When the (11-20) surface of Ti4ZnGeC2 [P-6m2] (7.6 Å film) is calculated with HSE, the near-Fermi-level density of states (DOS, window half-width ≈ 0.2 eV) is 0.426 states/eV per atom.

We ran r²SCAN on a (100) film of Ca1 Ni1 P2 Pd1 (≈8 Å thick, Ca → La substitution at the outermost Ca sites) and found that its near-Fermi-level density of states (DOS, window half-width ≈ 0.2 eV) is 0.358 states/eV per atom.

When the (110) facet of Ca1 Ga2 Ni1 [Cmcm, no. 63] (11.2-Å-thick slab) is calculated with r²SCAN, the near-Fermi-level density of states (DOS, window half-width ≈ 0.2 eV) is 0.473 states/eV per atom.

When the (110) facet of Hf3 Zn2 [P4/mmm, no. 123] (6.8-Å-thick slab) is calculated with GGA-PBEsol, the near-Fermi-level density of states (DOS, window half-width ≈ 0.2 eV) is 1.021 states/eV per atom.

When Ir2 Ti3 Zn3 [P-62m, no. 189] is calculated with r²SCAN+SOC, the near-Fermi-level density of states (DOS, window half-width ≈ 0.2 eV) is 0.560 states/eV per atom.

We ran r²SCAN+rVV10 on Ca1 La4 Zn5 [P4/mmm, no. 123] and found that its near-Fermi-level density of states (DOS, window half-width ≈ 0.2 eV) is 0.852 states/eV per atom.

We ran r²SCAN+rVV10 on HfRhNiSn [F-43m] and found that its near-Fermi-level density of states (DOS, window half-width ≈ 0.2 eV) is 0.625 states/eV per atom and its average v<sub>F</sub> is 3.558 10⁵ m/s.

When the (101) facet of Ag1 Ca4 Pd1 [P4/mcc, no. 124] (9.5-Å-thick slab) is calculated with GGA-PBEsol, the near-Fermi-level density of states (DOS, window half-width ≈ 0.2 eV) is 0.686 states/eV per atom.

We ran rev-vdW-DF2 on a (001) film of Pd4 W1 (~8 Å thick) and found that its near-Fermi-level density of states (DOS, window half-width ≈ 0.2 eV) is 0.863 states/eV per atom.

We ran GGA-PBEsol on the (101) facet of Al3 Ni2 Ru1 [P4/mmm, no. 123] (11.2-Å-thick slab) and found that its near-Fermi-level density of states (DOS, window half-width ≈ 0.2 eV) is 0.567 states/eV per atom.

When the (100) facet of Ba3 Ge2 In2 [Immm, no. 71] (6.7-Å-thick slab) is calculated with HSE, the near-Fermi-level density of states (DOS, window half-width ≈ 0.2 eV) is 0.516 states/eV per atom.

When the (110) surface of MgMo4Ir5 [P4/mmm] (7.8 Å film) is calculated with r²SCAN (remark: doubtful), the near-Fermi-level density of states (DOS, window half-width ≈ 0.2 eV) is 0.847 states/eV per atom.

We ran rMGGAC on Nb2 Ru1 [I4/mmm, no. 139] and found that its near-Fermi-level density of states (DOS, window half-width ≈ 0.2 eV) is 0.787 states/eV per atom and its average v<sub>F</sub> is 4.314 10⁵ m/s.

We ran GGA-PBEsol on a (111) film of Al3 Dy1 (≈7 Å thick, Dy → Sc substitution at the outermost Dy sites) and found that its near-Fermi-level density of states (DOS, window half-width ≈ 0.2 eV) is 1.171 states/eV per atom and its largest on-site spin moment is 4.732 Bohr magnetons.

We ran GGA-PBEsol on the (11-20) surface of Co4Pd2Ni [R3m] (5.1 Å film) and found that its near-Fermi-level density of states (DOS, window half-width ≈ 0.2 eV) is 1.131 states/eV per atom, its spin polarization around the Fermi energy is -70.35 % and its largest on-site spin moment is 2.026 Bohr magnetons.

We ran GGA-PBEsol on the (100) facet of Ca2 Ga1 Pd2 [C2/c, no. 15] (4.8-Å-thick slab) (remark: doubtful) and found that its near-Fermi-level density of states (DOS, window half-width ≈ 0.2 eV) is 0.567 states/eV per atom.

We ran r²SCAN on a (010) film of AgIn5 (about 13 Å thick, with Pb for the outermost In) (remark: doubtful) and found that its near-Fermi-level density of states (DOS, window half-width ≈ 0.2 eV) is 0.458 states/eV per atom.

When N2 Ti2 W1 Zr1 [Amm2, no. 38] is calculated with DFT-LDA, the near-Fermi-level density of states (DOS, window half-width ≈ 0.2 eV) is 0.566 states/eV per atom.

When the (11-20) facet of Al3 Rh1 [P6<sub>3</sub>/mmc, no. 194] (6.4-Å-thick slab) is calculated with HISS, the near-Fermi-level density of states (DOS, window half-width ≈ 0.2 eV) is 0.286 states/eV per atom.

We ran r²SCAN+rVV10 on the (11-20) facet of Ge1 La2 Ni3 [P-6m2, no. 187] (6.1-Å-thick slab) and found that its near-Fermi-level density of states (DOS, window half-width ≈ 0.2 eV) is 1.100 states/eV per atom.

We ran mBEEF on the (100) surface of ZrPS [P4/nmm] (5.3 Å film) and found that its near-Fermi-level density of states (DOS, window half-width ≈ 0.2 eV) is 0.321 states/eV per atom.

We ran HSE12s on the (11-20) facet of Au1 Fe1 Pt2 [R-3m, no. 166] (5.5-Å-thick slab) and found that its near-Fermi-level density of states (DOS, window half-width ≈ 0.2 eV) is 0.263 states/eV per atom, its spin polarization around the Fermi energy is -26.05 % and its largest on-site spin moment is 3.583 Bohr magnetons.

When a sheet of Te6 V2 Zr1 [C2/m, no. 12] (2-layer-thick film) is calculated with DFT-LDA (remark: doubtful: the cells may differ in a second way, such as a distortion that only some of them made, so their differences needn't come from the stated change), the near-Fermi-level density of states (DOS, window half-width ≈ 0.2 eV) is 0.676 states/eV per atom, the spin polarization around the Fermi energy is 47.15 % and the largest on-site spin moment is 1.166 Bohr magnetons.

When the (11-20) facet of Au2 Ba1 La1 Sn2 [P-3m1, no. 164] (7.2-Å-thick slab) is calculated with vdW-DF-C09, the near-Fermi-level density of states (DOS, window half-width ≈ 0.2 eV) is 0.778 states/eV per atom.

When the (001) facet of Ca1 P2 Pd4 [P4<sub>2</sub>/mnm, no. 136] (7.4-Å-thick slab) is calculated with r²SCAN, the near-Fermi-level density of states (DOS, window half-width ≈ 0.2 eV) is 0.845 states/eV per atom.

When lanthanum titanium trioxide (LaTiO<sub>3</sub>) [C2/m, no. 12] is calculated with DFT-LDA, the near-Fermi-level density of states (DOS, window half-width ≈ 0.2 eV) is 0.279 states/eV per atom.

When C1 Pd2 V2 [R-3m, no. 166] is calculated with HSE, the near-Fermi-level density of states (DOS, window half-width ≈ 0.2 eV) is 0.696 states/eV per atom.

We ran rVV10 on the (0001) facet of Mo3 Nb4 Ru2 [P-3m1, no. 164] (8.2-Å-thick slab) and found that its near-Fermi-level density of states (DOS, window half-width ≈ 0.2 eV) is 1.057 states/eV per atom.

We ran rev-vdW-DF2 on Ru2PtNiAl4 [R-3m] and found that its near-Fermi-level density of states (DOS, window half-width ≈ 0.2 eV) is 0.399 states/eV per atom.

When the (110) facet of Pd1 Ta5 [P4/mmm, no. 123] (9.3-Å-thick slab) is calculated with r²SCAN+rVV10, the near-Fermi-level density of states (DOS, window half-width ≈ 0.2 eV) is 0.987 states/eV per atom.

We ran SG4 on the (10-10) facet of Ni1 Pd2 Sc3 [P-3m1, no. 164] (11.8-Å-thick slab) and found that its near-Fermi-level density of states (DOS, window half-width ≈ 0.2 eV) is 0.738 states/eV per atom.

When the (001) facet of As1 La2 Pd1 [Cmcm, no. 63] (6.5-Å-thick slab) is calculated with r²SCAN, the near-Fermi-level density of states (DOS, window half-width ≈ 0.2 eV) is 0.763 states/eV per atom.